Calculated properties

According to DFT-HSE06, Mg$_2$LaZnHg [Cmcm] has a formation enthalpy of -0.3 eV atom⁻¹.
According to SCAN, LiZnN [F$\bar{4}$3m] (+1% uniaxial strain along [111]) has an E(ε) − E(0) of 0.528 meV/atom and an axial stress under uniaxial loading (tensile positive) of 1.894 GPa.
At the SevenNet-0 (machine-learned potential) level, YScSi$_2$ [Amm2] shows a formation enthalpy of -0.8 eV atom⁻¹.
According to MACE-MPA-0 (machine-learned potential), TaNb5S6 [P-31m] (+1% biaxial strain in the (0001) plane) (remark: without LO-TO splitting) has a highest Γ-point phonon frequency of 379 cm⁻¹.
At the r²SCAN+SOC level, Cu$_{10}$AgAu [C2/m] shows a D(E) averaged from about 0.4 eV below to about 0.4 eV above E$_F$ of 0.295 states/eV per atom.
According to DFT-PBEsol, Mn$_4$C$_5$ [I4/m] has a calculated band-gap energy of 0.0 eV.
According to r²SCAN+SOC, AuSn [P6/mmm] (on the lattice of CuSn) (remark: doubtful) has a D(E) averaged from about 0.2 eV below to about 0.2 eV above E$_F$ of 0.356 states/eV per atom.
At the DFT-PBEsol level, Ta$_5$Ru [C2/m] (+3% uniaxial strain along [010]) shows a lowest optical-branch frequency at the BZ center (negative for an imaginary mode) of 118.4 cm⁻¹.
At the PBEsol+D3(BJ) level, Sr2AlGa3S4Se4 [Pm] (remark: doubtful: it includes the strain energy of another functional's geometry) shows a formation enthalpy of -1.2 eV atom⁻¹.
At the r²SCAN-L level, HgMg$_3$Se$_4$ [P$\bar{4}$3m] shows a calculated lowest direct band-gap energy E$_{dir}$ of 1.639 eV.
According to DFT-PBEsol, Mg3S2Se [R3m] has a lowest optical-branch frequency at the BZ center (negative for an imaginary mode) of 56.27 cm⁻¹, a mean high-frequency relative permittivity of 4.362, a n$_{avg}$ (long-wavelength limit, mean over directions) of 2.088 and a birefringence (n$_e$ − n$_o$) of 0.013.
According to DFT-HSE06, Fr2Tl2I3Br [Pm] (+1% uniaxial strain along [001]) has a distance from thallium to the furthest atom in its first coordination sphere of 3.675 Å.
At the DFT-PBEsol level, BaSr$_2$Cu [P4mm] shows a C$_{33}$ of 27.94 GPa, a C$_{44}$ of 9.88 GPa, a ħω_p (directional average) of 2.763 eV, an unscreened plasma energy in the basal plane of 2.830 eV, a Drude plasma energy ħω_p along the c axis of 2.625 eV and a (ρλ)_avg over directions of 21.90 10⁻¹⁶ Ω m².
At the N12-SX level, Mg$_2$AlGa$_3$O$_8$ [R$\bar{3}$m] shows a calculated band-gap energy of 5.7 eV.
At the PBEsol+D3 level, Mg$_2$Zn$_3$S$_5$ [R3m] (+2.25% shear strain between [1-100] and [11-20]) shows a calculated lowest direct band-gap energy E$_{dir}$ of 2.509 eV.
According to r²SCAN-L, rutile GeO2 [P42/mnm] (-1% uniaxial strain along [110]) has an E(ε) − E(0) of 1.416 meV/atom and an axial stress under uniaxial loading (tensile positive) of -4.402 GPa.